Simulation summary

According to HSE06, the Mg-W pair (Mg_Hf–W_Hf) in monoclinic hafnia (P21/c) (charge +1, spin 1/2, about C1 symmetry, nucleus: O with 3 Hf at 2.03 to 2.14 Å, 2.79 Å from the atom with the most spin) (remark: this charge is never the stable one) has a spin-up minus spin-down p occupation in the atom's PAW sphere of 0.033 electrons.